First-principles data

Formula & Symmetry & Theory & Remark & ΔE (vs. Amm2 phase) [meV per atom] \\
\hline
SnZrSr$_{2}$O$_{6}$ & P4/mmm & MACE-MPA-0 (machine-learned potential) & - & 0.31 \\
Hf$_{2}$LaNaO$_{6}$ & Fm$\bar{3}$m & PBEsol & doubtful: it includes the strain energy of another functional's geometry & 81.56 \\